Simulation summary

| Crystal | Space group | Case | Functional | Remark | Result |
|---|---|---|---|---|---|
| Ca and Si co-doped wurtzite AlN (12.5% and 12.5% of cation sites, respectively) | - | relaxed lattice parameters and positions (zero stress), one Al36Ca6Si6N48 SQS, no configurational averaging | r²SCAN+rVV10 | this method missed its lab check | k_t² 6.7 % |
| ScRe2O6 | P21/c | r2SCAN-relaxed structure, b < c < a | LAK + Boltzmann transport with a constant mean free path | not checked against measurements | three-axis average of the transverse orbital MR at a field-mean free path product of 100 T nm 1.3 %; three-axis average of the transverse orbital MR at a field-mean free path product of 1000 T nm 49 %; relative resistivity change from orbital motion in a longitudinal magnetic field, averaged over three axes at Bℓ = 100 T nm 0.76 %; relative resistivity change from orbital motion in a longitudinal magnetic field, averaged over three axes at Bℓ = 1000 T nm 20 % |
| β-Si3N4(0001) surface terminated with 6.0 OH nm⁻² and 6.0 NH nm⁻² | - | reaction N-H* + Mo(NMe2)4 → N-Mo(NMe2)3* + HNMe2 (Mo(NMe2)4 = tetrakis(dimethylamido)molybdenum), supercell area of 1.50 nm² | optB88-vdW//r²SCAN+rVV10 | not checked against measurements; other bonds change too; the product isn't quite the equation's; the slab has a lower form | reaction energy from the separated reactants to the separated products -0.18 eV |
| zinc-blende InP | F-43m | interstitial Mo | DD-RSH-CAM | a lower state may be missing; a further charge may be stable; this method missed its lab check | lowest stable charge state 0.00 e |
| a-In–Ga–Zn–O with cation ratio In:Ga:Zn = 1:3:2 | - | O atom (bonded to 3 Ga; 3.02 Å from the defect) at interstitial H (charge -1; as H on metal; nearest metals Ga at 1.6 Å, Zn at 1.8 Å, Ga at 3.0 Å, Ga at 3.3 Å and Zn at 3.4 Å) | HSE06 on r²SCAN geometries | such values missed their lab check; a learned potential made the glass; usually not the lowest form at this charge | ¹⁷O C_Q 6.16 MHz |
| the reaction ScHI2* → ScI2* + H* on Al/Sc-terminated Al3Sc(111) | - | - | harmonic transition-state theory on RPBE//rev-vdW-DF2 | - | log10 k_fwd (s⁻¹) at 200 °C 11.9; log10 k_fwd (s⁻¹) at 300 °C 12.1; log10 k_fwd (s⁻¹) at 400 °C 12.3; log10 of the backward rate constant in site⁻¹ s⁻¹ at 300 °C and unit coverages 11.1 |
| c-indium oxide | - | diffusion of interstitial chlorine, path: the lowest for long-range travel, charge +1 | DFT-PBEsol | a rival form or path lies close; not checked against measurements | migration volume (positive if pressure raises the barrier) 0.4 Å3; rate of change of the diffusion barrier with equibiaxial tensile strain in the (001) plane, lowest value over orientations -71 meV/%; strain derivative of the migration barrier for biaxial strain in the (001) plane (tensile positive), maximum over orientations 90 meV/%; smallest signed change in migration barrier per unit tensile strain over all orientations, uniaxial stress along [110] -64 meV/%; maximum strain derivative of the migration barrier over orientations, uniaxial stress along [110] (tensile strain positive) 59 meV/% |
| amorphous HfO2 | - | reaction Hf-O + NH3 → Hf-NH2 + H-O of one molecule with one Hf-O bond, mean over 3 typical bonds | rev-vdW-DF2 on r²SCAN+rVV10 geometries | barely checked against measurements; a learned potential made the glass; probably about 0.2 eV too low, to judge by coupled cluster on molecules; the search is unsure in glasses with a metal; at some sites the attacked bond doesn't fully break | energy of the transition state with respect to the separated reactants (free molecule and glass) 2.62 eV |
| cobalt monosilicide | P213 | freestanding [110]-oriented nanowire, 0.81 nm in diameter,, 30 atoms per unit cell, composition Co15Si15, T = 300 K, transport along the wire axis, projected onto atomic spheres | DFT-r2SCAN | magnetic here, unlike the bulk, perhaps spuriously | ballistic conductance fraction at undercoordinated sites 87.0 % |
| substitutional F at the O site in amorphous InGaZnO4 quenched at 270 K/ps | - | averaged over sites, Fermi level at EC, chemical potentials from ½F2 and ½O2 | DD-PBE0 | a learned potential made the glass; not checked against measurements; some of its traps are shallow in r2SCAN, and may ionise in a larger cell | energy of formation for charge state -1 0.07 eV |
| gas-phase dissociative ionization e⁻ + MnMe(CO) → MnMe⁺ + CO + 2 e⁻ | - | - | B2GP-PLYP-D3(BJ)//ωB97X-D3(BJ) | not checked against measurements; spin-contaminated; a structure keeps a stray imaginary mode | Eth (thermochemical, 0 K) 7.07 eV |
| bcc W(110) roughened by a two-layer-high mound of about one monolayer of its own atoms | - | surface cell area 114 Å² | PBEsol + Boltzmann transport | the same calculation in r2SCAN missed its lab check | diffusivity of surface scattering, 1 - p (0 if perfectly specular) 0.694; current-direction-averaged slope of film resistivity versus inverse thickness per surface, thick-film limit 9.31 μΩ cm nm; dρ/d(1/t) per surface in the thick-film limit, J ∥ [001] 11.19 μΩ cm nm; dρ/d(1/t) per surface in the thick-film limit, J ∥ [1-10] 7.43 μΩ cm nm |
| a-In–Ga–Zn–O with cation ratio In:Ga:Zn = 4:2:3 | - | In atom (bonded to 5 O; 2.97 Å from the defect) at an O vacancy holding two H (charge +2; as one H on metal and a hydroxyl; the missing O was bonded to 3 In; nearest metals In at 2.0 Å, In at 2.2 Å, In at 2.2 Å, Ga at 3.0 Å and Zn at 3.1 Å) | DFT-r2SCAN | not checked against measurements; a learned potential made the glass; without the cell's charged background, about 0.2 eV higher per unit of positive charge; with the core hole its sign may differ | initial-state In 1s binding energy relative to the average for indium in the defect-free film 0.20 eV; initial-state ΔBE(In 1s) vs. the same atom without the defect 0.30 eV |
| gas-phase dissociative ionization e⁻ + TaCl4(OPh) → TaCl3(OPh) + Cl⁺ + 2 e⁻ | - | - | PBE0-D3(BJ)//ωB97X-D3(BJ) | not checked against measurements | Eth (thermochemical, 0 K) 16.88 eV |
| [Zn(C3H3NS)(H2O)5]²⁺ dissolved in water | - | octahedral, singlet, ligand bound by 1 ring N; ligand, in any protonation state: thiazole | B3LYP-D4/C-PCM with no outer waters | - | maximum harmonic frequency ω_max 3826 cm^-1 |
| slab model of the orthorhombic Pca21 Hf0.5Zr0.5O2 (100) surface (free-standing, 8 cation layers) | - | polar along c, alternating Hf/Zr cation planes, lateral lattice relaxed (areas as cut), bare surfaces named after the polarization direction as cut | r²SCAN+rVV10 | not checked against measurements; the film left that phase as it relaxed, and what it became depends on the search | interlayer spacing between cation layers 1 and 2 (numbered from the positively polarized surface) 2.462 Å; interlayer spacing between cation layers 2 and 3 (numbered from the positively polarized surface) 2.733 Å; interlayer spacing between cation layers 3 and 4 (numbered from the positively polarized surface) 2.446 Å; interlayer spacing between cation layers 4 and 5 (numbered from the positively polarized surface) 2.724 Å; interlayer spacing between cation layers 5 and 6 (numbered from the positively polarized surface) 2.447 Å; interlayer spacing between cation layers 6 and 7 (numbered from the positively polarized surface) 2.733 Å |
| carbon | Fd-3m | substitutional oxygen atom (O_C), uncharged, 2 unpaired e⁻ | DFT-r2SCAN | - | nearest-neighbor O–C distance (2 C atoms) 1.42 Å; spring constant along the O–C axis for each of the 2 nearest C atoms 14.9 eV/Å²; O–C distance (3rd to 4th nearest C atoms) 2.03 Å; O–C stretching force constant for the 3rd to 4th nearest C atoms 6.2 eV/Å² |
| H_i in a supercell of m-HfO2(010) between TiN(001) electrode slabs | - | in HfO2 (monoclinic), d = 4.2 Å from the outer electrode plane at interface 1, 9.4x10^13 cm^-2 | DFT-HSE06 | one site in one model; includes another atom's leaving its site; includes a wider rearrangement of the stack; only one void was searched; not checked against measurements | defect formation energy at the electrode Fermi level, referenced to H2 molecules -1.99 eV |
| hydroxylated (101) surface of α-cristobalite SiO2, 4.9 OH nm⁻², all single silanols | - | reaction O-Hf(NEtMe)3* + NH3 → O-Hf(NH2)(NEtMe)2* + HNEtMe (co-reactant's ligand exchange; following O-H* + Hf(NEtMe)4 → O-Hf(NEtMe)3* + HNEtMe; the grafted Hf is bonded to one O and one OH of the surface), surface supercell of 1.63 nm² | HSE06-D3(BJ)//r²SCAN+rVV10 | not checked against measurements; other bonds change too | reaction energy from separated reactants to separated products -1.67 eV; pre-desorption reaction energy, from separated reactants to adsorbed products -0.55 eV |
| (P, N) co-doped anatase TiO2 (2 P_Ti + 2 N_O in 8 f.u.) | - | minimum-energy configuration among those examined, symmetry P21, at zero applied stress, ideal anatase axes ordered a ≤ b | PBEsol on r²SCAN+rVV10 geometries | not checked against measurements | mean Born dynamical charge of oxygen in the a direction -2.85 e; site-averaged b-axis Born effective charge of oxygen -2.85 e; mean cc component of the Born effective charge tensor of O -2.16 e; mean Born dynamical charge of nitrogen in the a direction -2.40 e; site-averaged b-axis Born effective charge of nitrogen -2.40 e; mean cc component of the Born effective charge tensor of N -3.22 e |
| the reaction MoO2I2* + Al* → MoO2I* + AlI* on Mo(321) | - | - | harmonic transition-state theory on RPBE//rev-vdW-DF2 | - | base-10 logarithm of the per-site forward rate constant in s⁻¹ at 200 °C and unit coverages 9.4; base-10 logarithm of the per-site forward rate constant in s⁻¹ at 300 °C and unit coverages 9.9; base-10 logarithm of the per-site forward rate constant in s⁻¹ at 400 °C and unit coverages 10.2; log10 of the backward rate constant in site⁻¹ s⁻¹ at 300 °C and unit coverages 10.4 |
| reaction Rh(acac)(CO)2* → Rh(CH3C(O)CHC(CH2)O)(CO)2* + H* on Rh(211) | - | acac: acetylacetonate | harmonic transition-state theory on RPBE//rev-vdW-DF2 | - | log10 k_fwd (s⁻¹) at 200 °C 4.7; log10 k_fwd (s⁻¹) at 300 °C 6.1; log10 k_fwd (s⁻¹) at 400 °C 7.0; log10 of the backward rate constant in site⁻¹ s⁻¹ at 300 °C and unit coverages 6.0; log10 γ at 300 °C, γ = reaction probability per gas-surface collision 0.0 |
| gaseous In(OH)⁺ | - | doublet, cation of: hydroxoindium | ωB97X-D3(BJ) | - | harmonic vibrational frequency of mode 1 of 3 (ascending order) 455 cm^-1; harmonic vibrational frequency of mode 2 of 3 (ascending order) 829 cm^-1; harmonic vibrational frequency of mode 3 of 3 (ascending order) 3749 cm^-1 |
| bare NiAl(110) | - | Cl atom (bonded to Ta, and to Al of the surface; one of 4 alike) of intact adsorbed TaCl5, coverage 1.08 per nm² | RPBE ΔSCF on r²SCAN+rVV10 geometries | not checked against measurements | Cl 2p3/2 CLS w.r.t. Ta-bound Cl in TaCl5(g) (heavy-neighbour distance 2.32 Å, adsorbate-free surface WF added) -1.90 eV |